| Crystal | Space group | System | Theory | Remark | Isotropic ²⁹Si hyperfine coupling a [MHz] | Axial ²⁹Si hyperfine coupling b (A∥ = a + 2b) [MHz] |
|---|---|---|---|---|---|---|
| diamond cubic Si | Fd-3m | Ga on Si's site next to a vacancy of Si, charge 0, spin 1/2, about Cs symmetry, nucleus: Si with 3 Si at 2.37 to 2.44 Å, 3.73 Å from the atom with the most spin, mean of 2 alike | r2SCAN on HSE06 geometries | the isotropic part lacks core polarization | -69.9 | -4.15 |
| 4H-SiC | - | complex formed by the C self-interstitial and interstitial N, 4H polytype, charge 0, spin 1/2, about C1 symmetry, nucleus: Si with 4 C at 1.85 to 1.91 Å, 2.44 Å from the atom with the most spin, mean of 2 alike | HSE06 hybrid DFT | this charge is never the stable one; the isotropic part lacks core polarization | -44.7 | -3.75 |
| α-quartz SiO2 | P3221 | Hf on Si's site next to interstitial H, charge 0, spin 1/2, about C1 symmetry, nucleus: Si with 4 O at 1.60 to 1.62 Å, 3.7 Å from the atom with the most spin | DD-PBE0 on HSE06 geometries | this charge is never the stable one; the isotropic part lacks core polarization | -5.37 | -0.80 |
| β-Si₃N₄ | - | As dopant on a N site, charge +1, spin 1/2, on the N site with 3 Si at a mean 1.73 Å, about C3h symmetry, nucleus: Si with 4 N at 1.72 to 1.74 Å, 3.98 Å from the atom with the most spin, mean of 6 alike | HSE06 hybrid DFT | this charge is never the stable one; the isotropic part lacks core polarization | -0.74 | -0.20 |